Compound; Symmetry; Theory; Result
AgCu5F12; P-1; r2SCAN+U; "convex hull distance ΔE_hull 9 meV per atom; mass density 5.03 g/cc"
Nb5Mo4Rh; P4/mmm; r²SCAN; "elastic modulus c11 374 GPa; elastic modulus c12 166 GPa; elastic modulus c13 141 GPa; elastic modulus c33 388 GPa; elastic modulus c44 54.4 GPa; elastic modulus c66 61.1 GPa"